low quartz (SiO2), germanium–carbon complex (Ge_Si–C_O), C1-symmetric defect with net charge 0 by RPBE at r²SCAN's lattice => C–Si bond length at the defect 1.801 Å